At the DD-RSH-CAM level, the point defect W(i) in rhombohedral Sb2Te3 in R-3m shows a shortest W–Te bond length, q = 0 of 2.48 Å.